First-principles data

crystal, symmetry, system, functional, remark, result, measured
GeSi3O8, C2, "neutral O vacancy (site 1 of 4), 24-atom cell", r2SCAN, -, mean outward shift of the defect site's first shell of neighbours -0.294 Å; largest shift of a host atom 0.770 Å, -
YTeF (100), "P4/nmm, tetragonal", thickness t = 8.1 Å, PBE, -, electron affinity 3.58 eV, -
Al2PAs, "Cm, monoclinic", -, PBE, -, volume 22.2 Å³ per atom, -
Sn3Si, "P-4m2, tetragonal", "neutral lithium in an interstitial position (Li_i), Sn-rich environment, 32 atoms per supercell", PBE, doubtful, formation energy -0.39 eV, -
zinc-blende ZnS, "F-43m, cubic", -, PBE, -, shear modulus (Hill average) 33.26 GPa; Young's modulus (Hill average) 86.16 GPa; elastic constant C11 97.37 GPa; elastic constant C12 56.46 GPa; elastic constant C44 46.08 GPa; Poisson's ratio (Hill average) 0.295, "shear modulus = 32.3 GPa (sphalerite, isotropic polycrystalline average), Young's modulus = 74.5 GPa (Cleartran), C11 = 100 GPa (sphalerite, single crystal, 298 K), C12 = 65 GPa (cubic, single crystal), C44 = 46.2 GPa (cubic ZnS structure), Poisson's ratio = 0.31 (sphalerite)"
Ge2STe, "Cm, monoclinic", "neutral tellurium self-interstitial (Te_i), 36-atom supercell, elemental reference states", PBE, -, formation energy 1.86 eV, -
Pt6Si3Ge, "C2/m, monoclinic", -, PBEsol, -, density 14.50 g/cm³; mean distance to the nearest neighbour 2.487 Å; lattice constant a 12.08 Å; lattice constant b 3.349 Å; lattice constant c 7.515 Å; β of the conventional cell 90.61 °, -
Al2ScInO6 (010), "P21/c, monoclinic", thickness t = 5.1 Å, PBEsol, -, electron affinity 4.15 eV, -
NiMnTe2 (10-10), "P-3m1, trigonal", thickness t = 10.4 Å, PBEsol, -, mean distance to the nearest neighbour 2.601 Å; distance between the film's outermost nuclei 9.193 Å; shortest distance between two atoms 2.547 Å, -
HfTiO4, I-4m2, "(100) surface, 3.9 Å film", WC, -, electron affinity 3.42 eV, -
Al8C3Si3, Cm, -, LDA, -, formation energy 0.18 eV per atom, -
Zn2Mg2BaSi3, "P-4m2, tetragonal", "yttrium substitutional on barium (YBa), 1 out of 4", PBEsol, -, density of states within about 0.4 eV of the Fermi level 0.210 states/eV per atom, -